Compound, Space group, System, Method, Remark, CBM effective mass [m₀], measured
CaMg2Bi2, No. 164, -1.5% [0001] uniaxial strain, LDA (VWN), -, 0.03, -
CdInAlO4, R3m, "+1.6% biaxial strain in the (11-20) plane, other dimensions held", revPBE+D3, -, 0.22, -
Y2Sc4InN7, No. 160, +3% biaxial (11-20) strain at constant perpendicular cell length, DFT (PBE), doubtful, 0.32, -
maricite-type sodium manganese phosphate, -, -1.5% equibiaxial strain in (100), r2SCAN meta-GGA, not the ground state, 0.46, -
10H-silicon carbide, No. 156, -1% [1-100] uniaxial strain, DFT (PBE), -, 0.49, "unstrained SiC (6H, P63mc): electron mass = 0.69 m_e"
Cs2LiVS4, No. 70, -, DFT (PBE), -, 1.70, -
Ru4GeSi3, No. 146, -, r2SCAN meta-GGA, doubtful: the gap is so narrow that the bands may be inverted, 1.19, -
Zn5S4Se, No. 160, -, PBE+D3(BJ), -, 0.16, -
zinc-blende AlAs, F-43m, +1.5% shear strain between [001] and [110], DFT-LDA, doubtful, 0.31, "unstrained AlAs (zinc blende, F-43m): electron mass = 0.71 m_e (density-of-states)"
InGaAl3As5, No. 160, -, DFT (PBE), -, 0.05, -
In4TeSeS2, -, sheet, BLYP, -, 0.21, -
HfTi3O8, No. 10, -, DFT (PBE), doubtful, 0.92, -
In2GeSnO7, Cm, -, DFT (PBEsol), -, 0.23, -
Ga2AlP3, No. 156, -, DFT-LDA, -, 0.35, -
Mo3S4Se2, -, 2D slab, DFT (PBEsol), -, 0.50, -
HfWO5, No. 107, -, DFT (PBEsol), -, 0.44, -
WMo3O8, No. 187, -, DFT-LDA, -, 0.64, -
KCaCO3F, No. 187, +1% equibiaxial strain in (0001), r2SCAN meta-GGA, -, 0.61, -
In2Ga3P5, No. 5, lattice fixed to that of In2Ga3As5, DFT (PBE), doubtful: the gap is so narrow that the bands may be inverted, 0.02, -
germanium diselenide (GeSe2), No. 122, -, RPBE, doubtful, 0.90, -
Sc2GeSiO7, No. 8, +0.8% equibiaxial strain in (010), DFT (PBE), -, 2.44, -
Ga5P3As2, No. 44, -, DFT (PBEsol), -, 0.08, -
yttrium oxyselenide (Y2O2Se), No. 164, +2% [0001] uniaxial strain, DFT (PBEsol), -, 0.61, -
KMgSb, No. 129, -4.5% biaxial (110) strain at constant perpendicular cell length, DFT (PBEsol), -, 0.28, -
LaFe3B4O12, R32, -0.75% biaxial strain in the (0001) plane, rSCAN, not the ground state; doubtful, 8.46, -
AlB3P4, Imm2, -, PBE+D3(BJ), -, 0.19, -
thenardite (Na2SO4), Fddd, -, DFT (PBE), -, 0.53, -
Ge7Si5, No. 156, -, r2SCAN meta-GGA, -, 0.29, -
BaMgSe2, No. 166, -, DFT (PBEsol), -, 0.40, -
cubic BaTiO3, Pm-3m, -, DFT (PBEsol), -, 0.56, BaTiO3 (P4mm): electron mass = 6.5 m_e
Lu4Y2O9, No. 146, -, r2SCAN meta-GGA, -, 0.81, -
WS3, P-421m, at 1.5 GPa, LAK, -, 1.21, -